DFT results

## Sn$_2$Sb$_2$Te$_3$Se$_2$ (space group Cm)
DFT-HSE06 results
remark: doubtful: the cell and its end members may not have kept one structure
energy of mixing from Sn2Sb2Se5 and Sn2Sb2Te5 in the Cm structure: 23.86 meV/atom